Q: What does vdW-DF2 give for Ru(acac)3 adsorbed on bare Co(0001) (coverage 0.68 per nm², intact)?
A: The shortest bond length between an C atom of the adsorbate and an Co atom of the surface is 2.13 angstrom.